Computed values

At the PBEsol+SOC level, the Fe_Cu defect in Pd₇Cu [Fm3̄m, #225] (substituted fraction x = 1/4) shows a largest local magnetic moment (spin contribution) of 3.338 μB and a maximum on-site orbital magnetic moment (absolute value) of 0.059 μB.